{"formula": "tetragonal Nb8Pt", "sg": "I4/mmm, #139", "xc": "DFT (PBEsol)", "D(E) averaged from about 0.2 eV below to about 0.2 eV above E_F [states/eV per atom]": 0.811, "Voigt–Reuss–Hill shear modulus [GPa]": 60.87, "Hill Young's modulus E_H [GPa]": 165.8, "C11 [GPa]": 302.1, "C12 [GPa]": 156.1, "C13 [GPa]": 151.7}
{"formula": "tetragonal Rh5Pd(110) slab", "sg": "P4/mmm, #123", "case": "5.7 Å film", "xc": "optPBE-vdW", "remark": "doubtful", "D(E) averaged from about 0.2 eV below to about 0.2 eV above E_F [states/eV per atom]": 1.697}